β-PbF2(111) grown on cubic CdSe(111)A, fit 4 by r2SCAN+rVV10 with HSE06 band edges -> valence offset (film less substrate) -2.17 eV, conduction offset (film less substrate) 1.87 eV
cubic CaS(100) grown on tetragonal Ba2OTe(001) by r2SCAN+rVV10 with HSE06 band edges -> valence offset (film less substrate) -0.791 eV, conduction offset (film less substrate) 0.189 eV
cubic Ar(110) grown on rhombohedral CaSnF6(01-12) by r2SCAN+rVV10 with HSE06 band edges -> valence offset (film less substrate) 0.528 eV, conduction offset (film less substrate) 2.97 eV
hexagonal AlN(10-10) grown on orthorhombic Ca2Sn(001), fit 3 by r2SCAN+rVV10 with HSE06 band edges -> valence offset (film less substrate) -3.92 eV, conduction offset (film less substrate) 1.35 eV